Calculated properties

At the DFT-r2SCAN level, GaZn3AgS5 in No. 20 shows a formation enthalpy of -0.82 eV atom⁻¹.
According to DFT-r2SCAN, Cu32O in Pm-3m (no spin) has a formation enthalpy of 0.00 eV atom⁻¹.
At the DFT-r2SCAN level, NiHgO2 in No. 166 shows a formation enthalpy of -0.78 eV atom⁻¹.
At the r2SCAN+rVV10 level, InAuMg in No. 216 shows a formation enthalpy of -0.43 eV atom⁻¹.
At the DFT-r2SCAN level, SnZr15Lu16O56 in No. 8 shows a formation enthalpy of -3.62 eV atom⁻¹.
According to DFT-r2SCAN, Hf3N2 in No. 12 has a formation enthalpy of -1.53 eV atom⁻¹.
At the DFT-r2SCAN level, AlSr3Sb3 in No. 64 shows a formation enthalpy of -1.08 eV atom⁻¹.
According to r2SCAN+rVV10, Nd2Zr2O7 in Fd-3m has a formation enthalpy of -3.80 eV atom⁻¹. When Nd2Zr2O7 (Fd-3m) is measured, the formation enthalpy is -4122 kJ/mol (298 K).